DFT results

Task: estimate the r2SCAN shifted to the HSE06 gap result for La₃OS₃ (No. 62).
Answer: calculated onset–gap separation (E_onset − E_gap) 0.23 eV, photon energy at which the direct absorption coefficient reaches 10 μm⁻¹ 0.45 eV, absorption coefficient at 589 nm from direct transitions 6.9 per μm and limiting efficiency of a 0.5-micrometre-thick solar cell based on the direct absorption spectrum 1.1 %

Q: What does r²SCAN give for HfTa2Fe9 (R-3m)?
A: The bulk modulus B_0 is 182 GPa.

Task: estimate the r²SCAN result for MgScCrS4 (Imma).
Answer: stiffness coefficient c44 39.3 GPa, stiffness coefficient c55 41.9 GPa and stiffness coefficient c66 18.9 GPa

Task: estimate the r²SCAN result for Pd₇GeSb₂ (No. 139).
Answer: bulk modulus B_0 146 GPa

Q: What does r2SCAN+rVV10 give for InI2 (Pnna)?
A: The calculated lowest direct bandgap is 1.77 eV and the calculated SOC-corrected band gap is 1.73 eV.

Task: estimate the r2SCAN+U+rVV10 result for KTi₂Cl₆ (No. 12).
Answer: mean atoms-in-molecules (AIM) basin volume for K 21.6 Å^3, mean atoms-in-molecules (AIM) basin volume for Ti 10.4 Å^3 and mean atoms-in-molecules (AIM) basin volume for Cl 31.2 Å^3

Q: What does r²SCAN give for Pd3Bi2S2 (C2/m) (remark: metallic, and in good metals electrons carry most of the heat)?
A: The K/G is 4.13, the longitudinal speed of sound is 2.99 km s⁻¹, the shear wave velocity is 1.28 km s⁻¹, the mean sound speed is 1.44 km s⁻¹, the Θ_D is 155 K and the κ_ph,min is 0.40 W/mK.

Task: estimate the r²SCAN result for NaCa2PuS4 (P2/m).
Answer: on-site magnetic moment m_Pu 4.73 Bohr magnetons

Task: estimate the r²SCAN result for Y₆IrS₅ (No. 12).
Answer: volume per atom 22.0 Å3/atom

Q: What does r²SCAN give for HfRuAl (P-62m)?
A: The bulk resistivity times mean free path along the axis where the product is largest is 16.7 ×10⁻¹⁶ Ω m².

Task: estimate the r²SCAN result for ScNb₄Mn₅ (No. 123).
Answer: on-site magnetic moment m_Sc -0.48 Bohr magnetons

Q: What does r²SCAN give for YCoB4 (Pbam)?
A: The stiffness coefficient c44 is 148 GPa, the stiffness coefficient c55 is 155 GPa and the stiffness coefficient c66 is 228 GPa.